* Co2NiIr2 (space group P-1, No. 2): DFT-r2SCAN ħω_p 3.43 eV, Fermi velocity v_F (rms) 2.38 ×10⁵ m/s, resistivity–mean free path product (ρλ) 11.1 ×10⁻¹⁶ Ω m², ω_p,min 2.84 eV, largest principal plasma frequency 3.76 eV, ρ × λ (best axis) 9.07 ×10⁻¹⁶ Ω m²
* CaLaPt2Zn4 (space group Amm2, No. 38): DFT-r2SCAN ħω_p 4.05 eV, Fermi velocity v_F (rms) 4.93 ×10⁵ m/s, resistivity–mean free path product (ρλ) 16.7 ×10⁻¹⁶ Ω m², ω_p,min 2.47 eV, largest principal plasma frequency 4.74 eV, ρ × λ (best axis) 11.3 ×10⁻¹⁶ Ω m²
* La2CuAg (space group Pmc21): DFT-r2SCAN ħω_p 2.23 eV, Fermi velocity v_F (rms) 3.18 ×10⁵ m/s, resistivity–mean free path product (ρλ) 34.8 ×10⁻¹⁶ Ω m², ω_p,min 1.91 eV, largest principal plasma frequency 2.57 eV, ρ × λ (best axis) 29.6 ×10⁻¹⁶ Ω m²
* Zr5Ru6Al (space group Immm, No. 71): DFT-r2SCAN ħω_p 3.67 eV, Fermi velocity v_F (rms) 6.20 ×10⁵ m/s, resistivity–mean free path product (ρλ) 24.4 ×10⁻¹⁶ Ω m², ω_p,min 3.44 eV, largest principal plasma frequency 3.90 eV, ρ × λ (best axis) 21.4 ×10⁻¹⁶ Ω m²
* La4CuGe3 (space group Pmm2, No. 25): DFT-r2SCAN ħω_p 1.84 eV, Fermi velocity v_F (rms) 2.58 ×10⁵ m/s, resistivity–mean free path product (ρλ) 39.7 ×10⁻¹⁶ Ω m², ω_p,min 1.20 eV, largest principal plasma frequency 2.51 eV, ρ × λ (best axis) 22.4 ×10⁻¹⁶ Ω m²
* Fe3Co (space group P4/mmm, No. 123): DFT-r2SCAN ħω_p 6.42 eV, Fermi velocity v_F (rms) 7.68 ×10⁵ m/s, resistivity–mean free path product (ρλ) 10.5 ×10⁻¹⁶ Ω m², ω_p,min 6.34 eV, largest principal plasma frequency 6.56 eV, ρ × λ (best axis) 9.65 ×10⁻¹⁶ Ω m²
* Ca3Cu2Zn9 (space group Immm, No. 71): DFT-r2SCAN ħω_p 4.81 eV, Fermi velocity v_F (rms) 6.56 ×10⁵ m/s, resistivity–mean free path product (ρλ) 15.0 ×10⁻¹⁶ Ω m², ω_p,min 4.36 eV, largest principal plasma frequency 5.35 eV, ρ × λ (best axis) 12.4 ×10⁻¹⁶ Ω m²
* Pd8AuAl2 (space group C2/m, No. 12): DFT-r2SCAN ħω_p 4.85 eV, Fermi velocity v_F (rms) 5.86 ×10⁵ m/s, resistivity–mean free path product (ρλ) 13.6 ×10⁻¹⁶ Ω m², ω_p,min 4.26 eV, largest principal plasma frequency 5.30 eV, ρ × λ (best axis) 12.0 ×10⁻¹⁶ Ω m²
* Ca4In3Si (space group Pmm2): DFT-r2SCAN ħω_p 3.47 eV, Fermi velocity v_F (rms) 5.18 ×10⁵ m/s, resistivity–mean free path product (ρλ) 24.0 ×10⁻¹⁶ Ω m², ω_p,min 1.28 eV, largest principal plasma frequency 5.08 eV, ρ × λ (best axis) 13.0 ×10⁻¹⁶ Ω m²
* Sr4AgZn3 (space group Pmm2, No. 25): DFT-r2SCAN ħω_p 3.72 eV, Fermi velocity v_F (rms) 4.65 ×10⁵ m/s, resistivity–mean free path product (ρλ) 19.1 ×10⁻¹⁶ Ω m², ω_p,min 2.55 eV, largest principal plasma frequency 4.57 eV, ρ × λ (best axis) 12.8 ×10⁻¹⁶ Ω m²
* Y5Rh2Au2 (space group Cmce, No. 64): DFT-r2SCAN ħω_p 2.58 eV, Fermi velocity v_F (rms) 2.87 ×10⁵ m/s, resistivity–mean free path product (ρλ) 22.8 ×10⁻¹⁶ Ω m², ω_p,min 2.08 eV, largest principal plasma frequency 3.10 eV, ρ × λ (best axis) 17.3 ×10⁻¹⁶ Ω m²
* Mn2RuSi (space group Pmm2, No. 25): DFT-r2SCAN ħω_p 2.63 eV, Fermi velocity v_F (rms) 2.52 ×10⁵ m/s, resistivity–mean free path product (ρλ) 20.4 ×10⁻¹⁶ Ω m², ω_p,min 1.32 eV, largest principal plasma frequency 3.21 eV, ρ × λ (best axis) 13.7 ×10⁻¹⁶ Ω m²
* VMn2Rh3 (space group Pmmm, No. 47): DFT-r2SCAN ħω_p 3.65 eV, Fermi velocity v_F (rms) 3.56 ×10⁵ m/s, resistivity–mean free path product (ρλ) 14.1 ×10⁻¹⁶ Ω m², ω_p,min 2.75 eV, largest principal plasma frequency 4.54 eV, ρ × λ (best axis) 9.19 ×10⁻¹⁶ Ω m²
* HfZr3Bi2As2 (space group P3m1, No. 156): DFT-r2SCAN ħω_p 2.29 eV, Fermi velocity v_F (rms) 4.10 ×10⁵ m/s, resistivity–mean free path product (ρλ) 42.7 ×10⁻¹⁶ Ω m², ω_p,min 2.00 eV, largest principal plasma frequency 2.42 eV, ρ × λ (best axis) 37.8 ×10⁻¹⁶ Ω m²
* NaCaNi (space group P-3m1, No. 164): DFT-r2SCAN ħω_p 4.19 eV, Fermi velocity v_F (rms) 6.17 ×10⁵ m/s, resistivity–mean free path product (ρλ) 19.1 ×10⁻¹⁶ Ω m², ω_p,min 3.51 eV, largest principal plasma frequency 4.50 eV, ρ × λ (best axis) 16.4 ×10⁻¹⁶ Ω m²
* Sc6MgRu5 (space group Immm): DFT-r2SCAN ħω_p 4.24 eV, Fermi velocity v_F (rms) 4.55 ×10⁵ m/s, resistivity–mean free path product (ρλ) 13.6 ×10⁻¹⁶ Ω m², ω_p,min 4.07 eV, largest principal plasma frequency 4.38 eV, ρ × λ (best axis) 13.0 ×10⁻¹⁶ Ω m²